Computed values

Formula  Space group  System  Theory  Remark  Result
indium sulfide  R-3c  As incorporated on the S sublattice, 1 out of 18  LDA  doubtful: it includes the strain energy of another functional's geometry  substitution energy 2.34 eV
PbSnSe2  R-3m  (11-20) surface, 10.6 Å film  LDA  -  calculated band gap 0.00 eV